DFT results

Ga7AlSb8 (F-43m); HSE06; calculated energy band gap: 0.9 eV
TiCa₂O₄ (I4/mmm); HSE06; calculated energy band gap: 3.4 eV
WHf₁₅O₃₂ (Cm); r2SCAN; calculated energy band gap: 1.4 eV
Ba₂SiTe₄ (P2₁/m); DD-RSH-CAM with spin-orbit coupling; calculated energy band gap: 2.0 eV
InRbTe₂ (I4/mcm); HSE06; calculated energy band gap: 1.9 eV
Li₂NaAsO₄ (Pmn2₁); HSE06; calculated energy band gap: 6.2 eV
Rb2PtC2 (P-3m1); G0W0 with spin-orbit coupling; calculated energy band gap: 1.9 eV
PtTm₂ (Pnma); r2SCAN (remark: 4f levels left out); calculated energy band gap: 0.0 eV